Simulation summary

- MoCoNi2 (I4/mmm), neutral Co on the Ni site (Co(Ni)), 36-atom supercell, referenced to the pure elements: r2SCAN+rVV10 (remark: doubtful: it includes the strain energy of another functional's geometry) formation enthalpy 0.46 eV
- Ta3CrAl2C2 (P3m1), neutral Cr vacancy defect (Vac(Cr)), 32-atom supercell, referenced to the pure elements: SevenNet-0 (machine-learned potential) formation enthalpy 2.22 eV
- MgZrTa2O8 (P2), neutral Mg on the Ta site (Mg(Ta)) (site 2 of 2), 24-atom supercell, referenced to the pure elements: GGA-PBEsol formation enthalpy 8.88 eV
- ordered In0.5Al0.5As0.625Sb0.375 (Cm), neutral Sb on the In site (Sb(In)) (site 3 of 4), 32-atom supercell, referenced to the pure elements: GGA-PBEsol (remark: doubtful: it relaxed to a cell whose proportions differ from the given one's by over 8%) formation enthalpy 1.47 eV
- PdNi2Ge4 (R-3m), neutral Ge vacancy (10-fold site), 28-atom cell, from the pure elements: N12 (remark: doubtful: it includes the strain energy of another functional's geometry) formation enthalpy 1.54 eV
- TiV2Si6 (C222), neutral Si vacancy defect (Va(Si)) (next to 5 Si, 1 Ti and 4 V), 36-atom supercell, referenced to the pure elements: HSE06 (remark: doubtful: it includes the strain energy of another functional's geometry) formation enthalpy 3.05 eV
- ordered Sn0.25Ge0.75 (C2/m), neutral Sn on the Ge site (Sn(Ge)) (site 6 of 6), supercell of 32 atoms, under tin-rich conditions: PET-OMat-S (machine-learned potential) formation enthalpy 0.16 eV
- Hf3GeO8 (P2/m), neutral O vacancy defect (Vac(O)) (site 4 of 4), 24-atom supercell, referenced to the pure elements: r²SCAN formation enthalpy 7.30 eV
- Ca5GaGe2 (I4/mcm), neutral Ge-on-Ga antisite, 32-atom cell, from the pure elements: r²SCAN formation enthalpy -0.89 eV
- BaSc2Se4O12 (P-1), neutral interstitial O (O(i)), 38-atom supercell, referenced to the pure elements: r2SCAN+D3(BJ)-ATM (remark: doubtful: it includes the strain energy of another functional's geometry) formation enthalpy -0.12 eV
- AgCuIn2Se2Te2 (C2), neutral In on the Te site (In(Te)), 32-atom supercell, referenced to the pure elements: GGA-PBEsol formation enthalpy 1.41 eV
- ordered Cd0.5Zn0.5Te (P1), neutral Cd vacancy defect (Vac(Cd)) (site 4 of 4), 32-atom supercell, referenced to the pure elements: HSE06 (remark: doubtful: it includes the strain energy of another functional's geometry) formation enthalpy 3.35 eV
- VS2N3Cl2 (P-1), neutral N vacancy defect (Va(N)) (next to 2 S), 32-atom supercell, referenced to the pure elements: PET-OMat-S+D3(BJ) (machine-learned potential) formation enthalpy -0.27 eV
- ordered CdSe0.75Te0.25 (P-4m2), neutral Te vacancy defect (Vac(Te)), 32-atom supercell, referenced to the pure elements: PET-OMAD-S (machine-learned potential) formation enthalpy 2.42 eV
- Pt3Cu (Cmmm), neutral Cu on the Pt site (Cu(Pt)) (next to 4 Cu and 8 Pt), supercell of 32 atoms, under copper-rich conditions: HSE06 (remark: doubtful: it includes the strain energy of another functional's geometry) formation enthalpy -0.18 eV
- Sc5TeSe5 (P-1), neutral Se vacancy defect (Vac(Se)) (site 1 of 3), 33-atom supercell, referenced to the pure elements: GGA-PBEsol formation enthalpy 4.04 eV
- Ba2SiSe5 (Cm), neutral Si vacancy defect (Vac(Si)), 32-atom supercell, referenced to the pure elements: HSE06 (remark: doubtful: the cell, or its vacuum, may be too small for this result) formation enthalpy 3.52 eV
- CdZnGeO4 (Cm), neutral F interstitial, 28-atom cell, from the pure elements: SevenNet-l3i5 (machine-learned potential) formation enthalpy -0.83 eV
- Ti3CAsN (P-3m1), neutral C vacancy, 48-atom cell, from the pure elements: r2SCAN+SOC (remark: doubtful: it includes the strain energy of another functional's geometry) formation enthalpy 2.58 eV
- Ta2WMo2 (Fmm2), neutral Mo vacancy (8-fold site), 35-atom cell, from the pure elements: PET-OMat-S (machine-learned potential) formation enthalpy 3.73 eV
- TiNb4TaC6 (P1), neutral C vacancy (next to 5 Nb and 1 Ti), 36-atom cell, from the pure elements: HSE06 (remark: doubtful: it includes the strain energy of another functional's geometry) formation enthalpy 0.07 eV
- TaNb7N5 (Amm2), neutral H interstitial, 26-atom cell, from the pure elements: GGA-PBEsol formation enthalpy -0.48 eV
- Nb4Ir3Rh (Pmmm), neutral Ir vacancy defect (Vac(Ir)) (next to 2 Ir, 8 Nb and 2 Rh), 32-atom supercell, referenced to the pure elements: r2SCAN+SOC (remark: doubtful: it includes the strain energy of another functional's geometry) formation enthalpy 3.30 eV
- Ca2Au3InGa4 (P-4m2), neutral interstitial Ca (Ca(i)), 30-atom supercell, referenced to the pure elements: r2SCAN+D3(BJ)-ATM formation enthalpy 1.35 eV